Crystal & System & Method & Remark & Transition-state energy relative to that on the clean surface, both referenced to the gas phase [eV] \\
\hline
reaction RuCp2* + O* → Ru(cyclo[CCHCHCHCH])(Cp)* + OH* on Ru(10-15) precovered with 8.9 O per nm² & 1.69 nm² cell & optB88-vdW//rev-vdW-DF2 & the same calculation in rev-vdW-DF2 missed its lab check on clean surfaces' barriers; the layer has a lower arrangement that the search missed; the barrier may be far too high, as the path may not begin at the reactant's lowest pose; the layer rearranges into a higher form than its reference, and a lower one may exist; the search may have missed a lower arrangement of the layer; the clean surface's cell may differ in width & 2.53 \\